## cubic lithium zinc arsenide LiZnAs (space group F-43m), temperature: 300
Boltzmann equation in PET-MAD, on a structure that the potential relaxed and DFT didn't results
mean lattice thermal conductivity at 300 K by the Boltzmann equation in a learned potential: 6.55 W/(m K)
lattice thermal conductivity in its best direction at 300 K by the Boltzmann equation in a learned potential: 6.55 W/(m K)
lattice thermal conductivity in its worst direction at 300 K by the Boltzmann equation in a learned potential: 6.55 W/(m K)
ratio of the best direction's lattice thermal conductivity to the worst's at 300 K by the Boltzmann equation in a learned potential: 1.00
mean lattice thermal conductivity with one isotope of each element at 300 K by the Boltzmann equation in a learned potential: 6.74 W/(m K)
mean width of the phonons, as a share of their frequency, at 300 K by the Boltzmann equation in a learned potential: 1.38 %

## monoclinic barium copper gold oxide BaCuAuO4 (space group C2/m)
HSE06+D3 results
volume: 15.9 Å³/atom

## rhombohedral AsTe3 (space group R-3m)
r2SCAN+rVV10 results
net magnetic moment: 0.00 μB/atom

## monoclinic ordered AgInTe0.5Se1.5 (space group C2)
r2SCAN+rVV10 results
shear modulus: 13 GPa
Young's modulus: 35 GPa

## γ-CoV2O6 (space group P-1), temperature: 300
Boltzmann equation in PET-OMat, on a structure that the potential relaxed and DFT didn't results
remark: without scattering by spins
lattice thermal conductivity along b at 300 K by the Boltzmann equation in a learned potential: 3.43 W/(m K)
lattice thermal conductivity along c at 300 K by the Boltzmann equation in a learned potential: 3.00 W/(m K)

## tetragonal BiSb2As (space group P4mm)
r2SCAN+rVV10 results
density: 7.54 g/cm³
energy above competing phases: 44 meV/atom
cohesive energy: 2.78 eV/atom
states at Fermi level: 0.12 per eV per atom

## tetragonal ordered Hf0.5Ti0.5O2 (space group I4_1/a)
DFT (r2SCAN) results
volume: 10.6 Å³/atom

## tetragonal potassium indium bismuth antimonide K2In2BiSb (space group P4/nmm)
r2SCAN+rVV10 results
density: 4.85 g/cm³
energy above competing phases: 71 meV/atom
cohesive energy: 2.47 eV/atom
states at Fermi level: 0.27 per eV per atom

## orthorhombic calcium hafnium nitride CaHf2N3 (space group Pnma)
DFT (r2SCAN) results
contrast of the reflectance between polarisations at 555 nm: 13 points

## WMoB4 (space group Pmmn), spin-orbit: if heavy
the bands' velocities (r2SCAN, with PBEsol's spin-orbit correction) results
plasma energy in r2SCAN, with any correction for spin-orbit coupling: 2.82 eV

## monoclinic Ca2BiSbO6 (space group P2_1/c)
hybrid DFT (HSE06) results
computed least direct gap: 4.09 eV

## Ac2Pt2O7 (space group Fd-3m)
DFT (r2SCAN) results
volume: 14.1 Å³/atom

## cubic palladium silver phosphide Pd6Ag2P (space group Fm-3m)
linear response in r2SCAN results
electron-phonon coupling λ: 0.25

## (2 1 1) cubic potassium strontium nickel hydride KSrNi2H6 surface (space group Fm-3m)
DFT (r2SCAN) results
surface energy: 0.65 J/m2

## Al2S3 (space group R-3c)
hybrid DFT (HSE06) results
computed band gap: 3.40 eV
lab value: Al2S3 (α, P61): band gap 4.1 eV (300 K)

## monoclinic WO2
r2SCAN+U results
density: 10.56 g/cm³
lab value: density 10.82 g/cm³ (δ, theoretical (X-ray) density)